First-principles data

| formula | case | theory | remark | transition-state energy relative to that on the clean surface, both referenced to the gas phase [eV] |
|---|---|---|---|---|
| reaction RuCp2* → Ru(Cp)* + (Cp)* on Ru(0001) precovered with 10.1 O per nm² | 1.59 nm² of surface per periodic cell | r²SCAN+rVV10//rev-vdW-DF2 | the same calculation in rev-vdW-DF2 missed its lab check on clean surfaces' barriers; DFT didn't follow the whole path; it binds differently on the clean surface; the clean surface's value is doubtful | 1.06 |
| MoO₂* dissociation to MoO* + O* over O-precovered (12.1 nm⁻²), Si-terminated tetragonal MoSi₂(112) | 1.24 nm² of surface per periodic cell | optB88-vdW//rev-vdW-DF2 | the same calculation in rev-vdW-DF2 missed its lab check on clean surfaces' barriers; the layer has a lower arrangement that the search missed; the surface itself rearranges; the layer rearranges into a higher form than its reference, and a lower one may exist; may include a further rebuilding of the surface; the clean surface was searched harder than the layer | 1.69 |
| the reaction Rh(C2H4)2(Cp)* → Rh(C2H4)2* + (Cp)* on Rh(111) precovered with 12.7 H per nm² | 1.57 nm² cell | r²SCAN+rVV10//rev-vdW-DF2 | the same calculation in rev-vdW-DF2 missed its lab check on clean surfaces' barriers; the clean surface's value is doubtful; DFT didn't follow the whole path; the saddle is mainly another motion than the bond's breaking; the slab's lower magnetic state isn't used | 0.20 |
| SiH(ads) → H(ads) + Si(ads) on Ir(211) at 14.6 nm⁻² F precoverage | 1.09 nm² of surface per periodic cell | optB88-vdW//rev-vdW-DF2 | the same calculation in rev-vdW-DF2 missed its lab check on clean surfaces' barriers; the layer has a lower arrangement that the search missed; the layer rearranges into a higher form than its reference, and a lower one may exist; a reactant or product has no intact minimum | 2.58 |
| the reaction Al(CH3)3* → Al(CH3)2* + CH3* on Al/Ni-terminated NiAl(110) precovered with 2.4 acac per nm² | 1.64 nm² cell, acac: acetylacetonate | optB88-vdW//rev-vdW-DF2 | the same calculation in rev-vdW-DF2 missed its lab check on clean surfaces' barriers; the clean surface's cell may differ in width | 0.34 |
| scission of surface-bound Mo(C₆H₆)(CO)₃ into surface-bound Mo(CO)₃ and C₆H₆ on Mo(110) predosed with O to 11.4 atoms/nm² | 1.75 nm² of surface per periodic cell | RPBE//rev-vdW-DF2 | the layer has a lower arrangement that the search missed; the surface itself rearranges; the layer rearranges into a higher form than its reference, and a lower one may exist; only an estimate, as no saddle converged; the clean surface's cell may differ in width; the clean surface's value is doubtful | 5.26 |